DFT (PBE) run on KBBF (KBe2BO3F2) (space group R32), Si substituting for B, 1 in 4 finished: total spin moment m_s of the cell = 1 μB, maximum site-projected spin moment = 0.250 μB
HSE06@PBE run on quartz (silica) (space group P3₂21), (0001) surface plane, 9.1 Å thick finished: EA = 4.12 eV; vs experimental value: SiO2 (phase not stated): electron affinity 0.9 eV